LDA run on Sb2SeTe2 (P2/m), two-dimensional (2D) nanosheet, 3 layers finished: CBM depth below vacuum = 4.9 eV
LDA run on AlZnCuY3Mg3 (P-6) finished: DOS within ~0.4 eV of EF = 0.712 states/eV per atom